Simulation summary

Crystal	Symmetry	System	Method	Remark	Result
SrAg2Si2	I4/mmm	-	PBE	-	density of states within about 0.2 eV of the Fermi energy 0.298 states/eV per atom
ZrN	-	film, in (10-10) orientation,, about 8 Å thick, with Hf for the outermost Zr	rev-vdW-DF2	-	density of states within about 0.2 eV of the Fermi energy 0.400 states/eV per atom
HfSeTe	P3m1	free-standing 2D crystal, 3 layers	MS2	-	density of states within about 0.2 eV of the Fermi energy 0.203 states/eV per atom
hexagonal close-packed Ru	-	(10-10) surface, 11.8 Å film	LDA	-	density of states within about 0.2 eV of the Fermi energy 1.176 states/eV per atom
CoNiGeSi3	R3m	-	PBE	-	density of states within about 0.2 eV of the Fermi energy 0.201 states/eV per atom
TaNbSe8	P422	-	PBE	-	density of states within about 0.2 eV of the Fermi energy 0.262 states/eV per atom
Ni2TlS2	I4/mmm	-	PBEsol	-	density of states within about 0.2 eV of the Fermi energy 0.880 states/eV per atom
Fe	Fm-3m	(001) surface, 5.5 Å film	WC	-	density of states within about 0.2 eV of the Fermi energy 0.802 states/eV per atom; degree of spin polarisation around EF -22.40 %; largest atomic spin magnetic moment 2.538 μ_B
rock-salt YBi	Fm-3m	(001) surface, 12.7 Å film	RPBE	-	density of states within about 0.2 eV of the Fermi energy 0.126 states/eV per atom
rock-salt InSe	Fm-3m	(110) surface, 6.3 Å film	PW91	doubtful	density of states within about 0.2 eV of the Fermi energy 0.379 states/eV per atom
Si3C	Pmn21	(100) surface, 5.0 Å film	PBEsol	-	density of states within about 0.2 eV of the Fermi energy 0.183 states/eV per atom
TaVN2	P-6m2	(11-20) surface, 7.2 Å film	PBEsol	-	density of states within about 0.2 eV of the Fermi energy 0.677 states/eV per atom